When a capacitor at V = 0 (film: wurtzite Al0.67Sc0.33N (0001), both electrodes: TiN (111) with Ti termination) (8 cation planes thick, ordered alloy with zigzag chains of the rarer cation, rock-salt TiN strained to fit the film, abrupt single-domain model, with Mo in place of the metal of the electrode's first plane at its top interface, polarized away from the top interface) is calculated with TASK on r2SCAN+rVV10 geometries (remark: the same calculation in HSE06 missed its lab check; the electrode is strained by up to 5.6%; an electrode reconstructed), the electron barrier (interface that the polarization points away from) is 1.19 eV, the electron barrier (interface that the polarization points toward) is 2.06 eV, the hole barrier (interface that the polarization points away from) is 2.82 eV and the hole barrier (interface that the polarization points toward) is 1.95 eV.